Simulation summary

near-interface O vacancy complexed with 2 F atoms at o-Hf0.5Zr0.5O2(100)/a-Al2O3, d_int = 0.0 Å (in a-Al2O3, from interface #1) by HISS (remark: one site in one model; a metastable level in HSE06; includes a wider rearrangement of the stack; involves a charge at which the stack's own anions bond to each other; the same calculation in HSE06 missed its lab check) → (+2/+1) charge transition level above the VBM of orthorhombic Hf0.5Zr0.5O2 2.43 eV
V_O near the orthorhombic Hf0.5Zr0.5O2(100)/amorphous SiO2 interface, within orthorhombic-phase Hf0.5Zr0.5O2 at a distance of 1.8 Å from interface 1 by r2SCAN (remark: one site in one model; the defect moves or rebonds away from this site; the same calculation in HSE06 missed its lab check) → (+2/0) charge transition level above the VBM of orthorhombic Hf0.5Zr0.5O2 4.20 eV